vdW-DF-C09 predicts that a (100)-oriented film of Au4Ag5In (about 7 Å thick, orientation given in the ordered crystal's axes, with copper in place of the outermost silver) (remark: doubtful) has a DOS near EF (about ±0.2 eV) of 0.293 states/eV per atom.